Computed values

Ag6ZnIn (space group P4/mmm) was studied in DFT-PBE, where its near-Fermi-level density of states (DOS, window half-width ≈ 0.4 eV) equals 0.306 states/eV per atom.